1. Cs2AgTaSe4 (space group C2): DFT (r2SCAN) E$_{form}$ -1.1 eV per atom